We ran DFT (PBE) on Mg7V (#225) (remark: not the ground state) and found that its ΔEf is 0.17 eV atom⁻¹.

When TaNbRu2Co2 (#44) is calculated with PET-OMat-S (machine-learned potential), the ΔEf is -0.12 eV atom⁻¹.

When Mg6InSn (#123) is calculated with SevenNet-0 (machine-learned potential), the ΔEf is -0.09 eV atom⁻¹.

We ran r2SCAN meta-GGA on CoGe2 (#64) (remark: doubtful: it includes the strain energy of another functional's geometry) and found that its ΔEf is -0.03 eV atom⁻¹.

When W3Ge2Si4 (#8) is calculated with r2SCAN meta-GGA, the ΔEf is -0.14 eV atom⁻¹.

We ran DFT (PBEsol) on PbSnHfNbO6 (#216) and found that its ΔEf is -2.30 eV atom⁻¹.

We ran DFT-LDA on InBSb2 (#160) and found that its ΔEf is 0.45 eV atom⁻¹.

We ran DFT (PBEsol) on MnFeCr4S8 (#216) (remark: not the ground state) and found that its ΔEf is -0.60 eV atom⁻¹.